{"compound": "amorphous Si62Al30Y8 oxide", "method": "r2SCAN meta-GGA", "remark": "a learned potential made the glass", "static dielectric constant": 5.77}
{"compound": "a-Si0.57Al0.27Y0.16O1.78", "method": "r2SCAN meta-GGA", "remark": "a learned potential made the glass", "static dielectric constant": 7.01}